Simulation summary

| Formula | Symmetry | Case | Method | Remark | Result |
|---|---|---|---|---|---|
| Cu4ZnAl | C2/m | -1.5% biaxial strain in the (100) plane | LDA | - | mean density of states in a window of roughly ±0.2 eV centred on EF 0.267 states/eV per atom |
| Ti3Ir2Ga3 | P-62m | - | LDA (VWN) | - | mean density of states in a window of roughly ±0.2 eV centred on EF 0.439 states/eV per atom |
| TaAu5 | P4/mmm | - | GGA-PBEsol | - | mean density of states in a window of roughly ±0.2 eV centred on EF 0.453 states/eV per atom; free-carrier plasma energy averaged over all directions 6.068 eV; ωp (basal plane) 6.557 eV; ωp ∥ c 4.947 eV; directionally averaged resistivity–mean free path product 10.25 10⁻¹⁶ Ω m²; basal-plane ρλ 8.731 10⁻¹⁶ Ω m² |
| ScAlSi | I4/mmm | - | r²SCAN | - | mean density of states in a window of roughly ±0.2 eV centred on EF 0.396 states/eV per atom; free-carrier plasma energy averaged over all directions 4.381 eV; ωp (basal plane) 4.427 eV; ωp ∥ c 4.287 eV; directionally averaged resistivity–mean free path product 14.76 10⁻¹⁶ Ω m²; basal-plane ρλ 14.86 10⁻¹⁶ Ω m² |
| ZnSbS | Pmn21 | - | AM05 | - | mean density of states in a window of roughly ±0.2 eV centred on EF 0.117 states/eV per atom |
| BaScGa | P4/nmm | - | GGA-PBEsol | - | mean density of states in a window of roughly ±0.2 eV centred on EF 0.585 states/eV per atom; G_VRH 17.77 GPa; Young's modulus (Voigt–Reuss–Hill average) 45.62 GPa; c11 64.89 GPa; c12 11.68 GPa; c13 26.85 GPa |
| In2TeSe | P4mm | - | HSE | - | mean density of states in a window of roughly ±0.2 eV centred on EF 0.352 states/eV per atom; mean Fermi velocity ⟨vF⟩ 9.678 10⁵ m/s; G_VRH 16.58 GPa; Young's modulus (Voigt–Reuss–Hill average) 43.40 GPa; c11 91.43 GPa; c12 36.95 GPa |
| Fe7Al2 | P-3m1 | - | HSE03 | - | mean density of states in a window of roughly ±0.2 eV centred on EF 0.365 states/eV per atom; spin polarisation near the Fermi level -28.04 %; max. atomic spin moment ms 3.032 μ_B |
| HfZrGe2 | R-3m | - | GGA-PBEsol | - | mean density of states in a window of roughly ±0.2 eV centred on EF 0.252 states/eV per atom; mean Fermi velocity ⟨vF⟩ 4.837 10⁵ m/s; G_VRH 50.35 GPa; Young's modulus (Voigt–Reuss–Hill average) 132.8 GPa; c11 189.0 GPa; c12 71.00 GPa |
| HfNb2N | P4/nmm | - | GGA-PBEsol | - | mean density of states in a window of roughly ±0.2 eV centred on EF 0.790 states/eV per atom; G_VRH 64.81 GPa; Young's modulus (Voigt–Reuss–Hill average) 176.3 GPa; c11 290.0 GPa; c12 166.6 GPa; c13 163.3 GPa |
| Ta2Nb2CN | P3m1 | -1% biaxial strain in the (11-20) plane | HSE | - | mean density of states in a window of roughly ±0.2 eV centred on EF 0.304 states/eV per atom; energy relative to the unstrained structure 4.690 meV/atom; average in-plane stress (tensile positive) -5.743 GPa |
| fluorite-type purple gold | - | -1.5% biaxial strain in the (111) plane, other dimensions held | GGA-PBEsol | - | mean density of states in a window of roughly ±0.2 eV centred on EF 0.298 states/eV per atom; mean Fermi velocity ⟨vF⟩ 10.90 10⁵ m/s; energy relative to the unstrained structure 6.917 meV/atom; average in-plane stress (tensile positive) -4.175 GPa |
| Zn3GaAl | P6_3mc | - | r²SCAN | doubtful: the k-mesh, or the interpolation on it, may be too coarse | mean density of states in a window of roughly ±0.2 eV centred on EF 0.205 states/eV per atom |
| Pt7Ni2 | P-31m | - | vdW-DF-cx | - | mean density of states in a window of roughly ±0.2 eV centred on EF 1.639 states/eV per atom; spin polarisation near the Fermi level -40.66 %; max. atomic spin moment ms 0.866 μ_B |
| Nb5Hf | C2/m | on the lattice of Nb5V | HSE | - | mean density of states in a window of roughly ±0.2 eV centred on EF 1.129 states/eV per atom |
| Sc4Au3In | R-3m | +2% biaxial strain in the (10-10) plane | r²SCAN+SOC | - | mean density of states in a window of roughly ±0.2 eV centred on EF 0.681 states/eV per atom; energy relative to the unstrained structure 7.449 meV/atom; average in-plane stress (tensile positive) 2.869 GPa |
| NbMoSi4 | C2/m | - | vdW-DF-C09 | - | mean density of states in a window of roughly ±0.2 eV centred on EF 0.284 states/eV per atom |
| TaSi3C4 | R3m | - | optB88-vdW | - | mean density of states in a window of roughly ±0.2 eV centred on EF 0.332 states/eV per atom |
| Ir5InAl4 | P4/mmm | - | HSE | - | mean density of states in a window of roughly ±0.2 eV centred on EF 0.192 states/eV per atom |
| Y2PtCu | Amm2 | - | r²SCAN+SOC | - | mean density of states in a window of roughly ±0.2 eV centred on EF 0.585 states/eV per atom |
| HfSe | P6_3/mmc | - | optB88-vdW | doubtful | mean density of states in a window of roughly ±0.2 eV centred on EF 0.353 states/eV per atom; mean Fermi velocity ⟨vF⟩ 4.201 10⁵ m/s |
| ScAu4Sn | P6/mmm | on the lattice of YAu4Sn | WC | - | mean density of states in a window of roughly ±0.2 eV centred on EF 0.475 states/eV per atom |
| TaNb2Co2Mo | Cmmm | on the lattice of TaNb2W2Mo | GGA-PBEsol | - | mean density of states in a window of roughly ±0.2 eV centred on EF 1.131 states/eV per atom; spin polarisation near the Fermi level -40.94 %; max. atomic spin moment ms 1.225 μ_B |
| TaTiC2 | P4/mmm | - | HSE | - | mean density of states in a window of roughly ±0.2 eV centred on EF 0.233 states/eV per atom; mean Fermi velocity ⟨vF⟩ 8.711 10⁵ m/s |
| YAg5Sb | P4/mmm | - | v2-sregTM | - | mean density of states in a window of roughly ±0.2 eV centred on EF 0.522 states/eV per atom |
| Sr4TeSI2 | P2/m | - | r²SCAN+SOC | - | mean density of states in a window of roughly ±0.2 eV centred on EF 0.460 states/eV per atom |
| VRh3 | Pm-3m | +1.5% uniaxial strain along [111] | GGA-PBEsol | - | mean density of states in a window of roughly ±0.2 eV centred on EF 0.595 states/eV per atom; mean Fermi velocity ⟨vF⟩ 4.846 10⁵ m/s; energy relative to the unstrained structure 4.738 meV/atom; σ (uniaxial, tension positive) 7.551 GPa |
| MgCuPdZn | F-43m | - | LDA | - | mean density of states in a window of roughly ±0.2 eV centred on EF 0.326 states/eV per atom; mean Fermi velocity ⟨vF⟩ 10.59 10⁵ m/s |
| Hf3ZrPd2 | P4mm | - | HSE | - | mean density of states in a window of roughly ±0.2 eV centred on EF 0.502 states/eV per atom |
| TiNbNi2Zn2 | P-3m1 | at 10 GPa | LDA | - | mean density of states in a window of roughly ±0.2 eV centred on EF 0.404 states/eV per atom |
| TiMo2Se6 | P3m1 | -1.5% biaxial strain in the (0001) plane | rVV10 | - | mean density of states in a window of roughly ±0.2 eV centred on EF 0.180 states/eV per atom; energy relative to the unstrained structure 5.544 meV/atom; average in-plane stress (tensile positive) -2.810 GPa |
| SrPd2SiP | I4mm | - | HSE12 | - | mean density of states in a window of roughly ±0.2 eV centred on EF 0.302 states/eV per atom |